First-principles data

r2SCAN+rVV10 run on Ag3IBr2 (Imm2, No. 44) finished: avg. Bader charge (Ag) = 0.43 e, avg. Bader charge (I) = -0.32 e, avg. Bader charge (Br) = -0.49 e